Computed values

| crystal | symmetry | functional | net spin moment [μB/atom] |
|---|---|---|---|
| PtCuCo | F-43m | GGA-PBE | 0.76 |